HSE06 hybrid DFT gives interstitial hydrogen close to the interface between pseudomorphic Al₀.₂₅Ga₀.₇₅As and GaAs(001) (7.0 Å deep in GaAs (interface 2), coordination 1 As + 1 Ga in charge state +1, 1 Ga in charge state -1) (remark: one site in one model; shallow levels aren't counted; its depth differs with its charge) a stable charge state at the VBM of GaAs of 1 e and a favored charge state under n-type-limit conditions, EF = EC of GaAs of -1 e.

TASK gives interstitial hydrogen close to the interface between pseudomorphic In₀.₅Ga₀.₅P and GaAs(001) (4.2 Å deep in GaAs (interface 1), coordination 1 As + 1 Ga in charge state +1, 1 Ga in charge state -1) (remark: one site in one model; shallow levels aren't counted) a stable charge state at the VBM of GaAs of 1 e and a favored charge state under n-type-limit conditions, EF = EC of GaAs of -1 e.

TASK predicts that a normal As–As bond in the vicinity of the GaAs(001)/Al₂O₃ interface (GaAs with As termination) (1.5 Å into the GaAs from interface 2, the lower As-terminated (001) face of GaAs against Al2O3, at a site bonded to 1 Al + 1 As + 2 Ga) (remark: one site in one model; shallow levels aren't counted; a lower state of another sort isn't counted; a charge may be bound only by the small cell) has a stable charge state at the VBM of GaAs of 0.00 e and a favored charge state under n-type-limit conditions, EF = EC of GaAs of -1 e.